First-principles data

Task: estimate the HSE06+D3(BJ) result for ZrTiMo2S8 (P-6m2).
Answer: density of states within about 0.4 eV of the Fermi level 0.195 states/eV per atom

Q: What does r2SCAN give for NbIrCuAl (P-43m)?
A: The density of states within about 0.4 eV of the Fermi level is 0.414 states/eV per atom and the energy relative to the F-43m order is 104.7 meV/atom.

Q: What does PBEsol give for Ni3PtAu2Cu9 (Cm)?
A: The density of states within about 0.4 eV of the Fermi level is 0.709 states/eV per atom, the spin polarisation near the Fermi level is -17.93 % and the largest spin moment on one atom is 0.259 μB.

Task: estimate the AM05 result for BaSrHgGe (F-43m).
Answer: density of states within about 0.4 eV of the Fermi level 0.123 states/eV per atom

Task: estimate the MS-PBEl result for 1T-vanadium ditelluride (P-3m1) (spin polarization neglected).
Answer: density of states within about 0.4 eV of the Fermi level 0.742 states/eV per atom

Task: estimate the r2SCAN result for BaMgCdGa2 (F222) (on the lattice of BaMgZnGa2).
Answer: density of states within about 0.4 eV of the Fermi level 0.411 states/eV per atom

Task: estimate the LDA result for SiSb4Se7 (P-3m1) (fixed SiSb4Te7 cell).
Answer: density of states within about 0.4 eV of the Fermi level 0.363 states/eV per atom

Q: What does HSEsol give for Ru6Al5P (Immm)?
A: The density of states within about 0.4 eV of the Fermi level is 0.417 states/eV per atom.

Q: What does HSE06 give for Ta3WSe8 (R-3m)?
A: The density of states within about 0.4 eV of the Fermi level is 0.404 states/eV per atom.

Task: estimate the PBEsol result for TaMoFe4 (P-3m1) (remark: doubtful).
Answer: density of states within about 0.4 eV of the Fermi level 1.290 states/eV per atom, spin polarisation near the Fermi level 3.74 % and largest spin moment on one atom 1.068 μB

Q: What does HSE06 give for TiVRh (P2/c) (+3% (001) biaxial strain)?
A: The density of states within about 0.4 eV of the Fermi level is 0.633 states/eV per atom, the energy relative to the unstrained cell is 22.12 meV/atom and the mean in-plane stress, positive in tension is 8.085 GPa.

Task: estimate the rev-vdW-DF2 result for In8Se3 (R-3m).
Answer: density of states within about 0.4 eV of the Fermi level 0.424 states/eV per atom

Q: What does r2SCAN give for ScCu7O12 (Im-3) (+3% (110) biaxial strain)?
A: The density of states within about 0.4 eV of the Fermi level is 0.394 states/eV per atom and the mean in-plane stress, positive in tension is 8.521 GPa.

Task: estimate the PBEsol result for YTaN2 (P3m1) (P3m1 ordered phase, 25% dissimilar pairs).
Answer: density of states within about 0.4 eV of the Fermi level 0.262 states/eV per atom and energy relative to the P63/mmc order 195.4 meV/atom

Task: estimate the r²SCAN+D3(BJ) result for WMo2TaSe8 (P3m1).
Answer: density of states within about 0.4 eV of the Fermi level 0.200 states/eV per atom, shear modulus (Hill average) 34.11 GPa, Young's modulus (Hill average) 83.88 GPa, elastic constant C11 183.7 GPa, elastic constant C12 49.00 GPa and elastic constant C13 10.48 GPa

Task: estimate the PBEsol result for Sn3Ge12C (P3m1).
Answer: density of states within about 0.4 eV of the Fermi level 0.162 states/eV per atom